First-principles data

Crystal & System & Theory & Remark & Smallest bonded Ti–Si distance [Å] & Longest Ti–Si bond length [Å] & Ti–Cl bond length to the adsorbate [Å] \\
\hline
clean (001) face of TiSi2 in the C54 structure & surface Ti atom (bonded to 8 Si, and to Cl of the adsorbate; level with the adsorbate-free surface's top heavy atom; one of 2 alike) beside reacted TaCl5 (split into Cl4Ta (on Si and Ti) and Cl (on Ti)), areal coverage of 0.64 per square nanometer & r2SCAN+rVV10 & the thin slab distorts; the surface is metastable, as it has a lower form; other products may be lower & 2.56 & 2.83 & 2.90 \\